First-principles data

| Compound | System | Theory | Remark | Ionisation energy (from the bulk band edge, polarization's positive face) [eV] | Ionisation energy (from the bulk band edge, polarization's negative face) [eV] |
|---|---|---|---|---|---|
| a free-standing (111) film of 10 cation layers cut from polar orthorhombic (Pca21) Hf0.5Zr0.5O2 | polar axis c, Hf and Zr in alternate planes, bare | one-shot HSE06 on r2SCAN+rVV10 orbitals and geometries | this method missed its lab check; the k-mesh can miss a band edge | 6.07 | 10.04 |